Simulation summary

VNbC2 (P-6m2) by SCAN → electronic DOS in a window of about ±0.2 eV centered on the Fermi energy 0.511 states/eV per atom, ⟨v_F⟩ 3.408 10⁵ m/s, spin polarisation near the Fermi level 13.07 %, max. atomic spin moment m_s 0.834 μB
cubic SrTiO3 (Pm-3m), at 8 GPa by HSE03 → computed lowest direct bandgap 3.386 eV; vs experiment: SrTiO3 (cubic perovskite, Pm-3m) at ambient pressure: smallest direct gap 3.75 eV (Γ-Γ)
InGaAl2N4 (Cm) by MACE-MPA-0 (machine-learned potential) → volume per atom 12 Å³ per atom
AuCuAl4 (Cccm), +1.2% uniaxial strain along [100] by EAM (force field) → volume per atom 17 Å³ per atom
Mo2Co (Fm-3m), at 8 GPa by rev-vdW-DF2 → volume per atom 15 Å³ per atom
Mg3CdZn2Se6 (P3m1) by r2SCAN meta-GGA → conduction-band effective mass 0.16 mₑ
CrS2, sheet by revPBE → computed lowest direct bandgap 0.942 eV
Ga2AlN3 (Imm2), +2% uniaxial strain along [010] by r2SCAN meta-GGA → ε(0) 9
W3SnSSe7 (P3m1) by GFN1-xTB (tight binding) (remark: doubtful: it relaxed to a cell whose proportions differ from the given one's by over 8%) → volume per atom 19 Å³ per atom
Na5LiS6 (Amm2) by r2SCAN meta-GGA → lowest optical-branch frequency at the BZ center (negative for an imaginary mode) -35.59 cm^-1
InAlS3 (Cm), -3% uniaxial strain along [010] by PBE+D3(BJ) → unit cell dimension a 6.341 angstrom, lattice parameter b 3.565 angstrom, length of lattice vector c 8.985 angstrom, density 3.892 g/cm3, avg. NN distance r_NN 2.397 angstrom, distance from indium to the closest atom in its first coordination shell 2.455 angstrom
MnPt2Co9 (P-3m1) by DFT (PBEsol) → volume per atom 11 Å³ per atom
Y5Si3C (P63/mcm) by PET-MAD-S 1.6 (machine-learned potential) → formation energy per atom -0.7 eV per atom
SnGeSi12 (R3m), +1.5% biaxial strain in the (0001) plane by PET-MAD-S 1.6 (machine-learned potential) → volume per atom 22 Å³ per atom
vacancy-ordered double perovskite K2TiCl6, +0.8% uniaxial strain along [110] by PET-OMAD-S (machine-learned potential) → elastic strain energy 0.106 meV per atom, uniaxial tensile stress (negative in compression) 0.158 GPa
NbWS3Se (P3m1) by optB88-vdW → electronic DOS in a window of about ±0.2 eV centered on the Fermi energy 0.462 states/eV per atom